According to rev-vdW-DF2, the surface reaction CH₃C(C)C(CH)(CH₃)O_ads → CH₃C(C)C(C)(CH₃)O_ads + H_ads on single-crystal Ru(0001) (remark: this method missed its lab check) has an energy barrier for the surface reaction from the adsorbed initial state of 0.27 eV.
At the harmonic transition-state theory on RPBE//rev-vdW-DF2 level, Al(CH₃)Cl₂* → Al(CH₃)Cl* + Cl* on Al/Ni-terminated NiAl(110) shows a log₁₀ of the forward rate constant kf (s⁻¹) at 200 °C of 7.4, a log₁₀ of the forward rate constant kf (s⁻¹) at 300 °C of 8.4, a log₁₀ of the forward rate constant kf (s⁻¹) at 400 °C of 9.1, a log10 of the reverse rate constant in s⁻¹ at 300 °C, per site at unit coverages of 11.0 and a log₁₀ of the surface reaction probability per collision from the gas phase at 300 °C of -3.7.
According to ωB97M-V/SMD//B3LYP-D4 with no outer waters, the aqueous equilibrium [Pb(H2O)6]²⁺ + C6H4N3⁻ ⇌ [Pb(C6H4N3)(H2O)5]⁺ + H2O (ligand, in any protonation state: benzotriazole) (remark: this method missed its lab check; the method's mean absolute error on like measurements is 8.1 log units) has a log₁₀ K_bind (25 °C) of 4.8 and a standard Gibbs free energy of reaction at 25 °C of -27.4 kJ/mol.
At the HSE06 on r2SCAN geometries level, an O atom (neighbours In at 2.06 Å (which has 6 O), In at 2.07 Å (4 O), In at 2.25 Å (6 O); 2.73 Å from the defect) at an O vacancy (charge +1; the missing O was bonded to 1 In and 3 Zn; nearest metals In at 1.9 Å, Zn at 2.2 Å, Zn at 2.5 Å, Zn at 2.5 Å and In at 3.3 Å) in amorphous indium zinc oxide with an atomic In:Zn ratio of 1:3 (remark: a learned potential made the glass; it may ionize in a larger cell; this form is never the stable one in HSE06) shows a s-like net spin within the atom's PAW radius of 0.009 electrons and a spin-up minus spin-down p occupancy of the atom's PAW sphere of 0.046 electrons.